{"compound": "zinc blende silicon carbide", "system": "Mg in an interstitial position (Mg(i)), charge state +2, free-carrier scattering neglected, defect concentration 1 × 10²⁰ cm⁻³", "method": "PBEsol (partly with r2SCAN force constants) + T-matrix and Boltzmann transport", "remark": "the same calculation in r2SCAN missed its lab check on dopants that give free carriers; the defect's scattering is probably a little low; may not be converged in the phonon mesh", "κL reduction at room temperature [%]": 47, "thermal resistivity increment ΔW (300 K) [m K/kW]": 1.8}